Computed values

Within DFT-PBE, Na2PtO2 (space group Immm) ([001] axis strained uniaxially by +1.5%) (remark: without LO-TO splitting) is found to have a highest zone-center phonon of 524 cm⁻¹.